Calculated properties

When Hf0.5Ti0.5O2 (orthorhombic, Pbcn) is measured, the optical gap is 3.42 eV (film, annealed, indirect allowed transition, XPS Hf:Ti 0.38:0.62, optical absorption). When ordered Hf0.5Ti0.5O2 (P-421m) is calculated with AM05, the calculated widest gap near the Fermi level is 2.282 eV and the calculated gap between filled and empty levels is 2.282 eV.
When a neutral Cl vacancy in ZrCl2I2 (P2/c) (30-atom cell) is calculated with HSEsol, the calculated widest gap near the Fermi level is 1.785 eV, the calculated gap between filled and empty levels is 1.044 eV, the net spin moment of the cell is 1 μB and the largest spin moment on one atom is 0.563 μB.
When the neutral point defect Vac_In (site 1 of 4) in In2AlP2As (P3m1) (48-atom simulation cell) is calculated with PBEsol, the calculated widest gap near the Fermi level is 0.445 eV and the calculated gap between filled and empty levels is 0.000 eV.
As measured, CuCrO2 (R-3m) has a band gap of 3.2 eV. When CuCrO2 (cuprous chromite) (Cmcm) is calculated with r²SCAN, the calculated widest gap near the Fermi level is 1.937 eV and the calculated gap between filled and empty levels is 1.937 eV.
In experiments on undoped Al2O3 (phase not stated), the band gap is 8.8 eV (direct). When As substituting for O (site 1 of 2) in Al2O3 (Pbcn) (1 in 24) is calculated with HSE06, the calculated widest gap near the Fermi level is 2.132 eV, the calculated gap between filled and empty levels is 1.757 eV, the net spin moment of the cell is 1 μB and the largest spin moment on one atom is 0.321 μB.
We ran mBEEF on NaLaTl2I6 (R3) and found that its calculated widest gap near the Fermi level is 3.034 eV and its calculated gap between filled and empty levels is 3.034 eV.
When ordered CdS0.5Se0.5 (Cm) is calculated with DD-PBE0, the calculated widest gap near the Fermi level is 1.880 eV and the calculated gap between filled and empty levels is 1.880 eV.
In the lab, HfO2 (phase not stated) shows a band gap of 5.8 eV (approximate value). We ran HSE06 on cotunnite hafnium oxide (Pnma) and found that its calculated widest gap near the Fermi level is 4.924 eV and its calculated gap between filled and empty levels is 4.924 eV.
When half-Heusler TaCoSn is calculated with r²SCAN, the calculated widest gap near the Fermi level is 1.197 eV and the calculated gap between filled and empty levels is 1.197 eV.
When TiIrCoSi (F-43m) is calculated with r2SCANh (remark: not the ground state), the calculated widest gap near the Fermi level is 0.899 eV, the calculated gap between filled and empty levels is 0.899 eV and the largest spin moment on one atom is 1.756 μB.
In experiments on ZnGeN2 (Pna21), the band gap is 3.4 eV (vapor-liquid-solid grown, photoluminescence). When the point defect F_N (site 1 of 2) in orthorhombic zinc germanium nitride (Pna21) (on 1 of 16 sublattice sites) is calculated with revM06, the calculated widest gap near the Fermi level is 4.901 eV and the calculated gap between filled and empty levels is 4.901 eV.
When the point defect Bi_Te (site 2 of 7) in ordered Cd0.125Zn0.875Se0.125Te0.875 (P1) (on 1 of 14 sublattice sites) is calculated with PBEsol, the calculated widest gap near the Fermi level is 0.468 eV and the calculated gap between filled and empty levels is 0.000 eV.
Experimentally, SrGa2O4 (phase not stated) has an optical gap of 4.7 eV (optical absorption). We ran HSE06 on SrGa2O4 (I-42d) and found that its calculated widest gap near the Fermi level is 4.625 eV and its calculated gap between filled and empty levels is 4.625 eV.
We ran HSE06 on Eu2SiS4 (europium thiosilicate) (P21/m) and found that its calculated widest gap near the Fermi level is 1.588 eV, its calculated gap between filled and empty levels is 1.588 eV and its largest spin moment on one atom is 6.933 μB.
In experiments on WSi2 (hexagonal, P6222), the band gap is 0.4 eV (film, resistivity vs temperature). We ran r2SCANh on Ge substituting for Si in hexagonal WSi2 (P6222) (1 in 18) and found that its calculated widest gap near the Fermi level is 0.521 eV and its calculated gap between filled and empty levels is 0.521 eV.
We ran PBEsol on a neutral P-on-As antisite (next to 2 Al and 2 Ga) in Ga2Al2P3As (P1) (32-atom cell) and found that its calculated widest gap near the Fermi level is 1.296 eV and its calculated gap between filled and empty levels is 1.296 eV.